DFT results

Formula; System; Theory; Remark; Result
amorphous indium gallium oxide with an atomic In:Ga ratio of 2:1; "O atom (bonded to 2 In and 1 Ga; 3.93 Å from the defect) at interstitial H (charge +1; as a hydroxyl; nearest metals In at 2.5 Å, In at 2.5 Å, In at 2.8 Å, In at 3.0 Å and In at 3.1 Å)"; DFT-r2SCAN; "such values missed their lab check; a learned potential made the glass"; "¹⁷O quadrupole coupling C_Q (eQV_zz/h) 5.66 MHz; quadrupolar asymmetry 0.28"
a-Ga2O3; O atom (bonded to 3 Ga at 1.86 to 1.98 Å), defect-free, quenched sample 8; HSE06 on r2SCAN geometries; "such values missed their lab check; a learned potential made the glass"; ¹⁷O quadrupole coupling C_Q (eQV_zz/h) 4.27 MHz
amorphous indium zinc oxide with an atomic In:Zn ratio of 2:1; "O atom (bonded to 3 In and 1 Zn; 3.72 Å from the defect) at an O vacancy with one H 2.8 Å away (charge -1; as H on metal; the missing O was bonded to 3 In; the metals nearest to the vacant site are In at 1.4 Å, Zn at 2.0 Å, Zn at 2.4 Å, In at 2.5 Å and Zn at 3.2 Å)"; HSE06 on r2SCAN geometries; "such values missed their lab check; a learned potential made the glass; the structure isn't a minimum in HSE06; it may ionize in a larger cell; metals trap two of the electrons, and in HSE06 such forms are almost never as stable as charge +1"; ¹⁷O quadrupole coupling C_Q (eQV_zz/h) -2.43 MHz
amorphous indium gallium oxide with an atomic In:Ga ratio of 3:1; "O atom (bonded to 4 In; 2.79 Å from the defect) at an O vacancy holding one H (charge +1; as H on metal; the missing O was bonded to 3 In and 1 Ga; nearest metals In at 2.0 Å, In at 2.4 Å, Ga at 2.5 Å, In at 2.6 Å and In at 2.8 Å)"; DFT-r2SCAN; "such values missed their lab check; a learned potential made the glass; includes a lasting rearrangement of the glass"; "¹⁷O quadrupole coupling C_Q (eQV_zz/h) -2.57 MHz; quadrupolar asymmetry 0.55"